Hg2KPb2Rb3 [Pm] | HSEsol | calculated lowest direct bandgap: 0.609 eV
YP5 (yttrium pentaphosphide) [P2_1/m], +3% axial strain along [100] at fixed cross-section | AM05 (remark: doubtful: the gap is so narrow that the bands may be crossed or inverted) | calculated lowest direct bandgap: 0.744 eV
HgPb5Se3Te3 [P3m1] | HSE06 | calculated lowest direct bandgap: 1.043 eV
Al2CrNb3Si2 [P3m1] | MS0 | calculated band gap: 0.00 eV
Ga2LaPt4Zn [R-3m] | PET-OMat-S (machine-learned potential) | C44: 38.45 GPa | Poisson's ratio (Voigt–Reuss–Hill average): 0.364 | longitudinal wave velocity of the polycrystalline aggregate: 3.687 km/s | S-wave velocity of the polycrystalline material: 1.706 km/s | elastic Debye temperature θD: 217.8 K
Fe2P2Ta [P-3m1] | HSE06 | calculated band gap: 0.00 eV
Hg3S4Te2Zn3 [P3m1], keeping the Cd3Hg3S4Te2 lattice | PBEsol+D3(BJ) | calculated band gap: 0.00 eV
ZrTa2SnSe8 [P2/m], +1% uniaxial strain along [010] | r2SCAN+rVV10 | strain energy: 0.783 meV atom⁻¹ | uniaxial stress (+ tensile, − compressive): 0.978 GPa
Sr2ZrPbO6 [I4/m] | r2SCAN (remark: doubtful) | directional harmonic mean hole mass ⟨1/mh*⟩⁻¹: 1.388 m₀
Cs2Na2HfSe4 [C222] | AM05 | directional harmonic mean hole mass ⟨1/mh*⟩⁻¹: 1.488 m₀
Ag2Co2CuIr [C2/m] | PBEsol (remark: without LO-TO splitting) | highest Γ-point phonon frequency: 261 1/cm
SnSeTe, sheet, +2% biaxial strain in its plane | HSE06 | calculated lowest direct bandgap: 0.960 eV
Pb3Te4Zn [P-43m] | HSEsol | strong optical absorption onset E_onset at 10 μm⁻¹: 1.899 eV | 589 nm reflectivity: 38.38 % | 589 nm refractive index: 3.927 | extinction coefficient κ (λ = 589 nm): 1.103 | 193 nm refractive index: 0.867 | extinction coefficient κ (λ = 193 nm): 1.711
As3P2SbY6 [Cm] | r2SCAN | V/N: 24.9 Å³/atom
Ge3W2 [C2/m] | PBEsol | formation enthalpy: 0.17 eV per atom
beta-AlPt | mBEEF | V/N: 14.0 Å³/atom